| formula | space group | case | functional | remark | formation energy [eV per atom] | experiment |
|---|---|---|---|---|---|---|
| BaSnHf2O6 (barium tin hafnium oxide) | P4/mmm, No. 123 | - | GGA-PBEsol | - | -2.99 | - |
| LuInGa2O6 (lutetium indium gallium oxide) | P-3m1, No. 164 | - | rSCAN | doubtful: it includes the strain energy of another functional's geometry | -2.46 | - |
| Bi3SbS6 | - | two-dimensional crystal | PET-OMAD-S (machine-learned potential) | - | -0.35 | - |
| Cu-Co compound CuCo3 | Cmmm, No. 65 | - | RPBE | - | 0.13 | - |
| BaInAs (barium indium arsenide) | P3m1, No. 156 | - | GGA-PBEsol | - | -0.71 | - |
| LaSc2AlO6 | Pmn21 | - | r²SCAN | - | -3.53 | - |
| Ta5CrC6 (tantalum chromium carbide) | C2/m, No. 12 | - | GGA-PBEsol | - | -0.51 | - |
| Pd2IrPtGe4 | Pm | - | MACE-MPA-0 (machine-learned potential) | - | -0.44 | - |
| YNbC2 (yttrium niobium carbide) | R-3m, No. 166 | - | DFT-LDA | - | -0.53 | - |
| Ga2NCl | P3m1, No. 156 | - | r²SCAN | doubtful: it includes the strain energy of another functional's geometry | -0.37 | - |
| Cd2AsI | P3m1, No. 156 | - | SevenNet-0 (machine-learned potential) | - | -0.33 | - |
| indium monosulfide | P-6m2, No. 187 | - | PET-OMAD-S (machine-learned potential) | doubtful: it includes the strain energy of another functional's geometry | -0.53 | InS (Pnnm): formation enthalpy -32 kcal/mol (298 K) |
| 3C-aluminum nitride | - | - | MACE-MPA-0 (machine-learned potential) | - | -1.45 | AlN (P63mc): formation enthalpy -318 kJ/mol (298.15 K) |
| MgCdZn4O6 (magnesium cadmium zinc oxide) | P3m1, No. 156 | - | DFT-LDA | doubtful: it includes the strain energy of another functional's geometry | -1.71 | - |
| Ti2Sn3O10 (titanium tin oxide) | P42/mnm, No. 136 | - | r²SCAN | - | -2.43 | - |
| ordered In0.5Ga0.5S0.5Se0.5 | P3m1, No. 156 | - | PET-OMAD-S (machine-learned potential) | doubtful: it includes the strain energy of another functional's geometry | -0.52 | - |